When the beta-AgGaO2(110) surface (terminated by Ag over Ag and O, from the bulk band edges) is calculated with HSE06, the IP is 6.37 eV.

We ran r2SCAN on the Li3TaO4(001) surface (P2/c) (terminated by Li3TaO4 over Li3TaO4, from the bulk band edges) and found that its IP is 7.03 eV.

We ran r2SCAN on the (11-20) surface of Ga3O3(PO4) (R3m) (ending in GaO over O, from the bulk band edges) and found that its IP is 8.47 eV.

When the (01-15) surface of rhombohedral K2Sn2O3 (R-3m) (ending in half a plane of KO over Sn, from the bulk band edges) is calculated with r2SCAN, the IP is 3.33 eV.

We ran r2SCAN+rVV10 on the chalcopyrite AgGaSe2(101) surface (terminated by Ag over Se, from the bulk band edges) and found that its IP is 5.45 eV.

We ran HSE06 on the (110) surface of Ca3Ga2As4 (Pnnm) (ending in As over Ga, Ca and As, from the bulk band edges) and found that its IP is 4.78 eV.

When the AlSiSe3(10-12) surface (P-31m) (terminated by a half layer of Se over a half layer of Se, AlSi, a half layer of Se and 2 Se, from the bulk band edges) is calculated with HSE06, the IP is 6.39 eV.

We ran HSE06 on the (100) surface of Mg2ZrO4 (C2/m) (ending in O over Mg, from the bulk band edges) and found that its IP is 7.29 eV.